DFT results

We ran r2SCAN on P located at the Σ5 (001) twist grain boundary of fcc Cu (solute concentration at the boundary of 1 atom/0.64 nm²) (remark: this method missed its lab check) and found that its lowest segregation energy, referenced to a substitutional site in bulk Cu (negative values favour segregation) is -0.50 eV.